| Compound | Symmetry | System | measured | Functional | Remark | Result |
|---|---|---|---|---|---|---|
| In1 Pd1 Pt1 Y1 | - | (110)-oriented film, approx. thickness 12 Å, Cd instead of the outermost In | - | DFT-HSE06 | - | density of states within about 0.2 eV of the Fermi level 0.434 states/eV per atom |
| Cu2ZnSiS2Te2 | Fmm2 | Bi substituting for Te, 1 in 8 | - | SevenNet-0 (machine-learned potential) | - | substitution energy 0.75 eV |
| C4 Ge3 Si1 | P$\bar{6}$m2 | neutral Ge self-interstitial (Ge$_{i}$), 32-atom host supercell | - | HSE06+D3(BJ) | doubtful: the moment doesn't fit the electron count, so bands are partly filled on this k-mesh | calculated widest gap near the Fermi level 0.365 eV; calculated gap between filled and empty levels 0.000 eV; net spin moment of the cell 1 μB; largest spin moment on one atom 0.259 μB |
| BaZn2Sb2 | P-3m1 | (11-20) surface, 9.1 Å film | - | DFT-r2SCAN | - | calculated band gap 0.96 eV |
| Ag2 Ca1 Zn2 | I4/mmm | neutral Ag-site vacancy (V$_{Ag}$), 25-atom host supercell, chemical potentials taken from the elemental phases | - | DFT (LDA) | doubtful: it includes the strain energy of another functional's geometry | formation energy 1.36 eV |
| C3 Hf2 Ta2 | C2/m | (001) facet, d$_{slab}$ = 15.9 Å | - | DFT-PBEsol | - | density of states within about 0.2 eV of the Fermi level 0.424 states/eV per atom |
| Cl5 Cs2 F1 Ir1 | I4mm | (100) facet, d$_{slab}$ = 7.1 Å | - | DFT-r2SCAN | - | largest spin moment on one atom 0.542 μB |
| Al2 C1 N1 Ta4 | P$\bar{3}$m1 | - | - | DFT (LDA) | - | density of states within about 0.4 eV of the Fermi level 0.309 states/eV per atom |
| Ge1 S2 Si1 Y4 | I$\bar{4}$m2 | Ge-site Bi (Bi$_{Ge}$), 1/4 substitution | - | DFT-PBEsol | - | substitution energy 0.40 eV |
| Pt3 S4 Se1 Te1 | - | isolated sheet | - | HISS | - | calculated widest gap near the Fermi level 2.570 eV; calculated gap between filled and empty levels 2.570 eV |
| N6 Ti1 Y5 | C2/m | (010) facet, d$_{slab}$ = 10.1 Å | - | DFT-r2SCAN | - | density of states within about 0.2 eV of the Fermi level 0.263 states/eV per atom |
| Al2 Ni1 | C2/m | (100) facet, d$_{slab}$ = 6.4 Å | - | MACE-MPA-0 (machine-learned potential) | - | surface energy 1.06 J/m² |
| La3 N1 Te3 | C2/m | - | - | DFT-HSE06 | - | calculated widest gap near the Fermi level 1.761 eV; calculated gap between filled and empty levels 1.761 eV |
| Al5 In1 Sc6 | Immm | neutral Sc-site vacancy (V$_{Sc}$) (next to 7 Al, 1 In and 6 Sc), 24-atom host supercell, chemical potentials taken from the elemental phases | - | DFT (LDA) | doubtful: it includes the strain energy of another functional's geometry | formation energy 1.59 eV |
| Ag5 Se4 Sr1 | Immm | (100) facet, d$_{slab}$ = 4.2 Å | - | DFT-HSE06 | - | calculated band gap 0.00 eV |
| Cu1 Ga1 Pt2 Sr1 | I$\bar{4}$m2 | Cu-site Cd (Cd$_{Cu}$), 1/5 substitution | - | DFT-HSE06 | - | substitution energy -0.16 eV |
| CaMnF6 | P312 | - | - | WC | - | largest spin moment on one atom 2.653 μB |
| TeO2 | Ima2 | (100) surface, 10.4 Å film | - | HISS | doubtful: it includes the strain energy of another functional's geometry | surface energy 0.42 J/m² |
| Ge4 Ir4 La1 Sr1 | P4/mmm | neutral Ir-on-Ge antisite (Ir$_{Ge}$) (site 1 of 2), 30-atom host supercell, chemical potentials taken from the elemental phases | - | PET-OMat-S (machine-learned potential) | - | formation energy 0.95 eV |
| O5 Ti4 | I4/m | Ti-site Ta (Ta$_{Ti}$), doped with 25% tantalum | - | DFT-PBEsol | - | density of states within about 0.4 eV of the Fermi level 0.434 states/eV per atom |
| Co3 Ta1 | I4/mmm | - | - | PBEsol+DMFT | - | largest lasting moment of a d shell in the paramagnet 0.292 μB; largest instantaneous moment of a d shell 1.457 μB; mass enhancement of the quasiparticles 1.515 |
| Al3 Pd4 Y1 | R$\bar{3}$m | - | - | DFT-HSE06 | - | density of states within about 0.4 eV of the Fermi level 0.334 states/eV per atom |
| C3 N5 Ta3 W5 | Pm | - | - | TM | - | density of states within about 0.4 eV of the Fermi level 0.430 states/eV per atom |
| N3 Sc2 Zr1 | Immm | (001) facet, d$_{slab}$ = 19.1 Å | - | MS-B86bl | - | density of states within about 0.2 eV of the Fermi level 0.232 states/eV per atom |
| Nb3 O10 Sr4 | I4/mmm | Sr-site Y (Y$_{Sr}$) (9-fold site), 1/8 substitution | - | PET-OMAD-S (machine-learned potential) | - | substitution energy 0.72 eV |
| Ag2 S4 Sn1 Zn1 | Pmc2$_{1}$ | - | - | PBEsol+D3 | doubtful: the gap is so narrow that the bands may be inverted | hole mass (harmonic mean over directions) 0.242 m_e |
| ZrSn3S5Te3 | P3m1 | Br substituting for S (site 1 of 5), 1 in 15 | - | r²SCAN+D3(BJ) | - | density of states within about 0.4 eV of the Fermi level 0.226 states/eV per atom |
| SC16 GaAs | - | (001) facet, d$_{slab}$ = 10.4 Å | GaAs (F-43m): surface energy = 0.73 J/m² (single crystal, (110) face, indentation bend fracture) | bond-order (force field) | - | surface energy 0.83 J/m² |
| Ti3WAl2C2 | P3m1 | Zr substituting for Ti (site 2 of 3), 1 in 12 | - | optB86b-vdW | doubtful: it includes the strain energy of another functional's geometry | substitution energy 0.41 eV |
| Bi3 Ir1 O7 | Cmcm | Bi-site S (S$_{Bi}$) (4-fold site), 1/12 substitution | - | DFT-r2SCAN | doubtful: the cell's symmetry or starting geometry may have kept it from a lower structure | substitution energy 4.21 eV |
| Cu3 Pt4 W1 | I4/mmm | (100) facet, d$_{slab}$ = 9.7 Å | - | DFT-r2SCAN | - | surface energy 2.26 J/m² |
| RhAg3Zn4 | P4/mmm | (110) surface, 4.3 Å film | - | DFT-PBEsol | doubtful | density of states within about 0.2 eV of the Fermi level 0.355 states/eV per atom |